Calculated properties

| compound | space group | method | result |
|---|---|---|---|
| Rb2YAcSe4 | P2/m, #10 | HSE06 hybrid DFT | computed Eg 2.95 eV |
| Ca4SnS5 | I4, #79 | r2SCAN meta-GGA | Pugh ratio (K/G) 1.56; longitudinal sound velocity 5.91 km/s; speed of sound (transverse waves) 3.48 km/s; Debye sound velocity vD 3.85 km/s; Debye temperature 400 K; lower limit of lattice thermal conductivity 0.87 W m⁻¹ K⁻¹ |